| Formula | System | Functional | Remark | Result |
|---|---|---|---|---|
| bare amorphous HfO2 | HfCl4 adsorbed on a full inhibitor layer of aniline (bound by aniline → C6H6N* + H*; 1.7 per nm²), 1.19 nm² cell | rev-vdW-DF2//r²SCAN+rVV10 | not checked against measurements; one patch of a glass that a learned potential made | molecular adsorption energy (negative if bound) -1.88 eV |
| clean copper (111) surface | reaction [C7H8N]* + Ru(EtCp)2 → EtCp* + [C7H8N]Ru(EtCp) (Ru(EtCp)2 = bis(ethylcyclopentadienyl)ruthenium) at a full inhibitor layer of p-toluidine (bound by toluidine → C7H8N* + ½ H2; 4.0 per nm²), 1.48 nm² periodic slab model | r²SCAN+rVV10 | not checked against measurements; a surface atom is drawn up, over an unknown barrier | overall reaction energy, separated reactants to separated products 4.20 eV |
| bare TiN(100) | reaction [CH3O]* + Mo(CO)6 → [CH3O]Mo(CO)5* + CO at a full inhibitor layer of trimethoxy(propyl)silane (bound by Si(nPr)(OMe)3 → SiC5H13O2* + CH3O*; 1.7 per nm²), 1.78 nm² cell | r²SCAN+rVV10 | an unconfirmed saddle | TS bond length of the reacting Mo–O pair 3.76 angstrom; TS bond length of the reacting Mo–C pair 2.91 angstrom |
| methylated a-SiO2 (SiOCH model) with 2.8 Si-CH3 and 1.4 OH per nm² | bis(hexafluoroacetylacetonato)copper adsorbed on a full inhibitor layer of (dimethylamino)trimethylsilane (bound by SiMe3(NMe2) + H* → SiC3H9* + C2H7N; 0.7 per nm²), in-plane cell area 1.45 nm², pressure of the gas 10 Pa | transition-state theory on rev-vdW-DF2//r²SCAN+rVV10 | not checked against measurements; crowded by its periodic images; one patch of a glass that a learned potential made; the slab may have a lower form; with estimated vibrations | log10 of the equilibrium fractional coverage by the intact molecule at 250 °C, ignoring reactions -8.1 |
| bare Ru(0001) | reaction Hf(NMe2)4 → Hf(NMe2)3* + NMe2* (Hf(NMe2)4 = tetrakis(dimethylamido)hafnium) at a full inhibitor layer of butyltrihydroxysilane (bound by Si(nBu)(OH)3 → SiC4H11O3* + ½ H2; 5.1 per nm²), 1.57 nm² cell, gas at 10 Pa | transition-state theory on r²SCAN+rVV10 | not checked against measurements; a surface atom is drawn up, over an unknown barrier; from a constrained structure, not a true saddle; includes a rearrangement of the surface; the final products' energy is unknown; the inhibitors move aside, over an unknown barrier; with estimated vibrations | log₁₀ of the net reaction rate per surface site (s⁻¹) at 150 °C, side reactions ignored -76.5; log₁₀ of the net reaction rate per surface site (s⁻¹) at 250 °C, side reactions ignored -63.2; log₁₀ of the net reaction rate per surface site (s⁻¹) at 350 °C, side reactions ignored -54.1 |
| bare W(110) | AlCl3 adsorbed on a full inhibitor layer of butanethiol (bound by BuSH → C4H9S* + ½ H2; 6.1 per nm²), less one molecule per cell,, 1.48 nm² cell, gas at 10 Pa | transition-state theory on optB88-vdW//r²SCAN+rVV10 | not checked against measurements; it binds more strongly between the inhibitors; the reference layer relaxed to a lower form; with estimated vibrations | log10 of the equilibrium fractional coverage by the intact molecule at 250 °C, ignoring reactions -7.4 |
| Cl-terminated Si(100)-(2×1), one Cl per surface dimer atom | tricarbonyl(trimethylenemethane)ruthenium adsorbed, 1.18 nm² periodic slab model | r²SCAN+rVV10 | not checked against measurements | molecular adsorption energy (negative if bound) -0.38 eV |